Computed values

formula & space group & theory & remark & result & expt. \\
\hline
monoclinic Ga₄SnGe₃Se₄ & Cm, No. 8 & HSE06+D3(BJ) & doubtful: it includes the strain energy of another functional's geometry & alloy formation enthalpy from the R3̄m parent compounds GaGeSe and GaSnSe 1.099 meV atom⁻¹ & - \\
orthorhombic MgSiO₃ & Pmma, No. 51 & r2SCAN+D3(BJ) & - & formation energy -3.0 eV atom⁻¹ & MgSiO3 (enstatite, Pbca): formation enthalpy -1545 kJ/mol (298 K) \\